Simulation summary

partially Cl-substituted Ge(100)-(2×1):H (one H per dimer atom, 6.3 H nm⁻² exchanged for Cl), lateral cell area of 1.28 nm²
functional: r2SCAN+rVV10
remark: from a provisional projection
⟨ICOHP⟩ of intact Ge–Ge back bonds, before modification, surface Ge sites taking up 1 added Cl: -5.08 eV
mean ICOHP per intact Ge–Ge back bond in the modified surface, surface Ge carrying 1 added Cl: -4.99 eV